{"formula": "Sc₆S₅", "sg": "C2/m, no. 12", "case": "neutral missing scandium atom (site 2 of 2), 33-atom cell", "xc": "DFT (r2SCAN)", "average DOS within approximately ±0.4 eV of the Fermi level [states/eV per atom]": 0.469}